DFT results

At the r²SCAN level, Cd2MgS2Se [Imm2] shows an electron effective mass m* of 0.19 m_0.
At the BLYP+D3(BJ) level, Ba4Zn2PNAs2 [No. 6] (biaxially strained by -1.5% in the (001) plane) (remark: doubtful) shows an electron effective mass m* of 0.73 m_0.
According to BLYP+D3, InAl4AsSb4 [No. 82] (at 1 GPa) has an electron effective mass m* of 0.07 m_0.
At the v2-sregTM level, wurtzite GaAs [P63mc] (+1.8% shear strain between [0001] and [1-100]) shows an electron effective mass m* of 0.05 m_0. In the lab, unstrained GaAs (F-43m) shows an electron mass of 0.068 m_e (Γ valley).
According to mTASK, ordered Mg0.8Zn0.2S [No. 160] has an electron effective mass m* of 0.35 m_0.
At the HSE level, InGa6As7 (indium gallium arsenide) [No. 146] (constrained to the InGa6P7 lattice) shows an electron effective mass m* of 0.34 m_0.
At the r²SCAN+rVV10 level, ScHOSe [No. 36] (remark: doubtful) shows an electron effective mass m* of 1.83 m_0.
According to LAK, YSc2Ga2N5 (yttrium scandium gallium nitride) [No. 160] has an electron effective mass m* of 0.48 m_0.